WC gives NiAg2Cu2Ir2 in P1, #1 (Cm atomic arrangement with 46% mixed pairs) (remark: doubtful: it includes the strain energy of another functional's geometry) an energy difference ΔE with respect to the Cm arrangement having 82% dissimilar-atom pairs of -97.97 meV/atom.
HISS predicts that YSO in P1, #1 (remark: doubtful: it includes the strain energy of another functional's geometry) has an energy difference ΔE with respect to the Cm arrangement having 82% dissimilar-atom pairs of -142.7 meV/atom.